DFT results

PbThF₆ (space group P321); r2SCAN; energy of formation: -3.73 eV per atom
Hf₂IrGe (space group Pmc2₁); r2SCAN; energy of formation: -0.89 eV per atom
Cs₃NbIn₂Sn₃ (space group Cmcm); r2SCAN; energy of formation: -0.19 eV per atom
PdGeTeO₆ (space group P3̄1c); r2SCAN; energy of formation: -1.12 eV per atom
CeIrBe (space group P4/nmm); r2SCAN; energy of formation: -0.58 eV per atom
Hg₃SiSe₂F₆ (space group P3̄m1); r2SCAN+rVV10; energy of formation: -1.99 eV per atom
CsSrBr₃ (space group Cmcm); r2SCAN; energy of formation: -2.29 eV per atom
Hf₂Fe₃Ge (space group P6₃/mmc); r2SCAN; energy of formation: -0.40 eV per atom